compound & case & method & remark & result \\
\hline
amorphous InGaO_x (In/Ga = 1/1) & O atom (neighbours Ga at 1.86 Å (which has 4 O), In at 2.12 Å (5 O), In at 2.14 Å (5 O); 2.19 Å from the defect) at an O vacancy (charge +2; the missing O was bonded to 1 In and 2 Ga; nearest metals Ga at 1.8 Å, Ga at 2.3 Å, In at 2.5 Å, In at 3.1 Å and In at 3.4 Å) & LAK ΔSCF on r²SCAN geometries & not checked against measurements; a learned potential made the glass; without the cell's charged background, about 0.2 eV higher per unit of positive charge & O 1s core-level shift (CLS) from the mean O binding energy in the pristine film 0.44 eV \\
amorphous SiO2 on amorphous InGaZnO4 (model 2) & O atom (bonded to 1 H at 0.97 Å, 2 Zn at 1.97 to 2.00 Å and 1 In at 2.44 Å; bonded to the added H; 1.1 Å into the amorphous InGaZnO4 from the interface) at an O vacancy with added H (charge +3; 0.3 Å into the amorphous InGaZnO4 from the interface) in a stack & HSE06 ΔSCF & atoms' shifts narrowly missed their lab check; one small model of the interface; includes a wider rearrangement of the stack; atoms move off their sites; the passivant doesn't stay bonded at the defect & O 1s core-level shift relative to the same atom in the defect-free structure 3.57 eV \\
amorphous InGaO_x (In/Ga = 3/1) & O atom (of those within 4 Å) whose 1s level changes most at interstitial H (charge -1) & HSE06 ΔSCF on r²SCAN geometries & not checked against measurements; a learned potential made the glass; without the cell's charged background, about 0.2 eV higher per unit of positive charge; some sites may ionize in a larger cell; some sites aren't minima in HSE06; some sites include a lasting rearrangement of the glass; most sites probably have a lower form & O 1s XPS binding-energy shift from the element's mean in the defect-free film (34-site average) -0.39 eV; lowest of 34 site-resolved oxygen 1s binding-energy shifts, with the oxygen mean in the defect-free film taken as zero -1.04 eV; ΔBE(O 1s) relative to the O mean in the defect-free film (max of 34 sites) 0.32 eV; O 1s core-level binding energy shift relative to the O average in the defect-free film, averaged over the 8 sites bonded to 2 In and 1 Ga -0.28 eV; avg. ΔBE(O 1s) (10 sites bonded to 3 In, vs. mean O BE of the defect-free film) -0.62 eV; O 1s core-level binding energy shift relative to the O average in the defect-free film, averaged over the 3 sites bonded to 3 In and 1 Ga -0.22 eV \\
amorphous phase of In-Ga-Zn-O with 1:2:1 cation stoichiometry & O atom (neighbours Zn at 1.94 Å (which has 4 O), Ga at 1.98 Å (5 O), Zn at 2.08 Å (4 O), Ga at 2.15 Å (5 O); 2.52 Å from the defect) at an O vacancy (charge +2; the missing O was bonded to 1 In and 2 Zn; nearest metals Zn at 2.0 Å, In at 2.0 Å, Zn at 2.1 Å, Ga at 3.5 Å and In at 3.7 Å) & HSE06 ΔSCF on r²SCAN geometries & not checked against measurements; a learned potential made the glass; includes a lasting rearrangement of the glass; without the cell's charged background, about 0.2 eV higher per unit of positive charge & O 1s core-level shift (CLS) from the mean O binding energy in the pristine film 0.38 eV \\
SiO$_{2}$-covered 4H-SiC(11$\bar{2}$0) & O atom (bonded to 1 H at 1.00 Å, 1 C at 1.49 Å and 1 Si at 1.90 Å; bonded to the added H; 0.6 Å into the amorphous SiO2 from the interface) at an O vacancy with added H (charge +1; 0.7 Å into the amorphous SiO2 from the interface) in a stack & PBEsol ΔSCF on HSE06 geometries & atoms' shifts narrowly missed their lab check; one small model of the interface; the passivant doesn't stay bonded at the defect & oxygen 1s binding energy minus its average over the interior of the amorphous SiO$_{2}$ lacking the defect 2.02 eV; initial-state component of the O 1s binding-energy shift, referenced to the average peak position inside the pristine a-SiO$_{2}$ 3.17 eV; total minus initial-state O 1s BE shift, both measured from the mean line inside the amorphous SiO$_{2}$ with the defect absent -1.15 eV \\
pristine surface of amorphous HfO$_{2}$ & O atom (bonded to H and C, and to Hf of the surface; donating an H bond to O) of intact adsorbed MeOH, θ = 0.84 nm⁻² & r²SCAN ΔSCF on r²SCAN+rVV10 geometries & not checked against measurements; one small patch, and a learned potential made the glass; at best metastable, as a reacted form is lower & O 1s core-electron binding energy shift (ΔCEBE) relative to O bonded to H and C in an isolated methanol molecule -0.22 eV; initial-state part of the O 1s shift (relative to O bonded to H and C in gaseous MeOH) 1.99 eV; final-state (screening) part of the O 1s shift (relative to O bonded to H and C in gaseous MeOH) -2.21 eV \\
amorphous phase of In-Ga-Zn-O with 1:4:1 cation stoichiometry & hydroxyl's O at an O vacancy holding two H (charge +2) & LAK ΔSCF on r²SCAN geometries & a learned potential made the glass; without the cell's charged background, about 0.2 eV higher per unit of positive charge; some sites aren't minima in HSE06; some sites include a lasting rearrangement of the glass & O 1s XPS binding-energy shift from the element's mean in the defect-free film (9-site average) 1.54 eV; lowest of 9 site-resolved oxygen 1s binding-energy shifts, with the oxygen mean in the defect-free film taken as zero 1.01 eV; ΔBE(O 1s) relative to the O mean in the defect-free film (max of 9 sites) 1.97 eV \\
amorphous GaZnO_x (Ga/Zn = 5/1) & O atom (of those within 4 Å) whose 1s level changes most at interstitial H (charge -1) & HSE06 ΔSCF on r²SCAN geometries & not checked against measurements; a learned potential made the glass; without the cell's charged background, about 0.2 eV higher per unit of positive charge; some sites include a lasting rearrangement of the glass; most sites probably have a lower form & O 1s XPS binding-energy shift from the element's mean in the defect-free film (32-site average) -0.50 eV; lowest of 32 site-resolved oxygen 1s binding-energy shifts, with the oxygen mean in the defect-free film taken as zero -1.45 eV; ΔBE(O 1s) relative to the O mean in the defect-free film (max of 32 sites) 0.83 eV; O 1s core-level binding energy shift relative to the O average in the defect-free film, averaged over the 8 sites bonded to 2 Ga and 1 Zn -0.76 eV; avg. ΔBE(O 1s) (18 sites bonded to 3 Ga, vs. mean O BE of the defect-free film) -0.35 eV; O 1s core-level binding energy shift relative to the O average in the defect-free film, averaged over the 4 sites bonded to 3 Ga and 1 Zn -0.27 eV \\